Within transition-state theory on rev-vdW-DF2//r2SCAN+rVV10, tricarbonyl(2,3-dimethylbutadiene)ruthenium adsorbed on amorphous InGaZnO₄ surface bearing 6.9 OH groups per nm² (cell footprint 1.16 nm²) (remark: not checked against measurements; one patch of a glass that a learned potential made; the slab has a lower form) is found to have an Arrhenius Ea for molecular desorption at 250 °C of 0.62 eV, a common logarithm of k_des in s⁻¹ for the molecularly adsorbed species leaving intact at 150 °C of 10.6, a common logarithm of k_des in s⁻¹ for the molecularly adsorbed species leaving intact at 250 °C of 12.0 and a common logarithm of k_des in s⁻¹ for the molecularly adsorbed species leaving intact at 350 °C of 13.0.
Within transition-state theory on HSE06-D3(BJ)//r2SCAN+rVV10, tricarbonyl(trimethylenemethane)ruthenium adsorbed on a full inhibitor layer of phenylphosphonic acid (bound by PhPO3H2 + OH* → PC6H6O3* + H2O; 3.4 per nm²), less one molecule per cell, on amorphous SiO₂ surface bearing 4.1 OH groups per nm² (cell footprint 1.45 nm²) (remark: not checked against measurements; one patch of a glass that a learned potential made; the slab has a lower form; with estimated vibrations) is found to have an Arrhenius Ea for molecular desorption at 250 °C of 0.76 eV, a common logarithm of k_des in s⁻¹ for the molecularly adsorbed species leaving intact at 150 °C of 8.5, a common logarithm of k_des in s⁻¹ for the molecularly adsorbed species leaving intact at 250 °C of 10.3 and a common logarithm of k_des in s⁻¹ for the molecularly adsorbed species leaving intact at 350 °C of 11.4.
MoCl5 adsorbed on a full inhibitor layer of (dimethylamino)dimethyl(3,3,3-trifluoropropyl)silane (bound by SiMe2(C2H4CF3)(NMe2) → SiC7H15NF3* + ½ H2; 2.0 per nm²), less one molecule per cell, on bare Mo(110) (1.54 nm² cell) was studied in transition-state theory on rev-vdW-DF2//r2SCAN+rVV10 (remark: not checked against measurements; its electronic state is in doubt; with estimated vibrations), where its Arrhenius Ea for molecular desorption at 400 °C equals 6.20 eV, its common logarithm of k_des in s⁻¹ for the molecularly adsorbed species leaving intact at 250 °C equals -41.7, its common logarithm of k_des in s⁻¹ for the molecularly adsorbed species leaving intact at 400 °C equals -28.3 and its common logarithm of k_des in s⁻¹ for the molecularly adsorbed species leaving intact at 550 °C equals -19.9.
MoO2Br2 adsorbed on a full inhibitor layer of aniline (bound by aniline → C6H6N* + ½ H2; 2.7 per nm²), less one molecule per cell, on clean (110) surface of tungsten (cell footprint 1.48 nm²) was studied in transition-state theory on rev-vdW-DF2//r2SCAN+rVV10 (remark: not checked against measurements; with estimated vibrations), where its Arrhenius Ea for molecular desorption at 400 °C equals 5.20 eV, its common logarithm of k_des in s⁻¹ for the molecularly adsorbed species leaving intact at 250 °C equals -31.0, its common logarithm of k_des in s⁻¹ for the molecularly adsorbed species leaving intact at 400 °C equals -19.8 and its common logarithm of k_des in s⁻¹ for the molecularly adsorbed species leaving intact at 550 °C equals -12.7.